DFT results

thermal ALD of rhodium on Rh(111) with Rh(CH2CHCH2)(CO)2 as the precursor and 1,3-cyclohexadiene as the co-reactant, doses: 10 Pa for 2 s then 100 Pa for 10 s, with 5 s purges, chd: 1,3-cyclohexadiene
functional: a mean-field microkinetic model on rev-vdW-DF2 (worse than guessing on published processes)
remark: this model missed its lab check; the model has no sink for the precursor's carbon, so any that stays limits growth; no growth of Rh, with solid C favoured; that may be false, as this functional puts deposition too far uphill; not yet steady; a gap in growth may be false, as a full layer can jam in the model
net Rh growth per cycle at 200 °C: 0.00 atoms/nm²

RhSi on Si-terminated RhSi(011) (MnP prototype, b < a < c) by thermal ALD (pulse order: Rh(acac)3, SiH2Cl2), doses: 10 Pa for 2 s then 100 Pa for 10 s, with 5 s purges, acac: acetylacetonate
functional: a mean-field microkinetic model on r²SCAN+rVV10//rev-vdW-DF2 (worse than guessing on published processes)
remark: this model missed its lab check; growth from the precursor alone may be false; the model has no sink for the precursor's carbon, so any that stays limits growth; some by-products' volatility is assumed; no growth of RhSi, with solid C favoured; that may be false, as this functional puts deposition too far uphill; not yet steady
net Rh growth per cycle at 200 °C: 0.00 atoms/nm²
net Si growth per cycle at 200 °C: 0.00 atoms/nm²